Calculated properties

r2SCAN+rVV10 gives an F atom (bonded to Ta, and to Si of the surface) of intact adsorbed TaF5 on clean NiSi(010) surface (indexed in Pnma with b as the shortest axis) (coverage 0.89 per nm²) (remark: the thin slab distorts; the surface is metastable, as it has a lower form; partly dissociated, with a bond stretched by over 18%; at best metastable, as a reacted form is lower) a bond distance R(F–Ta) of 2.25 Å, a F–Si(surf) bond length of 1.71 Å and a height above the topmost non-hydrogen atom of the adsorbate-free surface of 1.5 Å.